Computed values

Within r2SCAN+rVV10 with HSE06 band edges, P-3m1 HfS2(0001) on R-3 In6WO12(0001) is found to have a valence offset (film less substrate) of 0.807 eV and a conduction offset (film less substrate) of -1.07 eV.
Fm-3m Li2Se(111) on P-3m1 MgI2(0001) was studied in r2SCAN+rVV10, where its work of separation equals 0.231 J/m², its shortest distance across equals 2.98 Å and its interface dipole equals 0.292 eV.
Fm-3m KBr(100) on Cmce BaSiN2(010) was studied in r2SCAN+rVV10 with HSE06 band edges, where its valence offset (film less substrate) equals -2.90 eV and its conduction offset (film less substrate) equals -1.52 eV.
cubic silicon(110)/cubic yttrium oxide (110) was studied in r2SCAN+rVV10 with HSE06 band edges, where its valence offset (film less substrate) equals 3.50 eV and its conduction offset (film less substrate) equals -1.07 eV. In the lab, the interface of Si with Y2O3 shows a valence band offset of 1.6 eV (Si's edge is the higher, film, XPS) and a conduction band offset of 3.3 eV (Y2O3's edge is the higher, film, XPS).
Within r²SCAN, a solid solution of potassium in copper at a temperature of 900 K is found to have a free energy of segregation to grain boundaries of -1.79 eV, a segregation energy at the deepest site of -1.99 eV and a volume added per dissolved atom of 16.7 Å³.
tetragonal dititanium nitride (210) with a hexagonal magnesium(0001) overlayer was studied in r2SCAN+rVV10, where its work of separation equals 2.46 J/m², its shortest distance across equals 2.20 Å and its contact potential equals -0.238 eV.
Within r2SCAN+rVV10, cubic sodium chloride (100) with a rock-salt lithium fluoride (100) overlayer is found to have a work of separation of 0.226 J/m², a shortest distance across of 2.66 Å and an interface dipole of -0.762 eV.
α-Ta2C (P-3m1) (partner: sapphire(0001), face: (1 1 0)) was studied in r²SCAN, where its work of adhesion to sapphire(0001) by r2SCAN equals 1.81 J/m², its wetting ratio with sapphire(0001) by r2SCAN equals 0.24 and its energy of the interface with sapphire(0001) by r2SCAN equals 3.82 J/m².